formula	system	theory	remark	result
substrate-free Hf<sub>0.5</sub>Zr<sub>0.5</sub>O<sub>2</sub> film with a thickness of 8 cation layers, cut parallel to the (101) plane of the polar Pca21 crystal	c-axis polarization, alternating hafnium and zirconium planes, H<sub>2</sub>O uptake of 2 per 37 Å² per side	one-shot HSE06 on r²SCAN+rVV10 orbitals and geometries	this method missed its lab check; it may have no barrier to the lower form; sensitive to the arrangement of H; only metastable; the k-mesh can miss a band edge	ionization energy from the bulk VBM at the negative polar surface 7.67 eV
slab model of the tetragonal ZrO<sub>2</sub> (112) surface (P42/nmc, free-standing, 8 cation layers)	pristine surface, indexed using lattice parameters 3.6, 3.6 and 5.2 Å	HSE06 on r²SCAN+rVV10 geometries	not checked against measurements; it may have no barrier to the lower form; only metastable; the k-mesh can miss a band edge	mean ionization potential (IP) of the top and bottom surfaces 7.05 eV; EA (average of both surfaces) 1.98 eV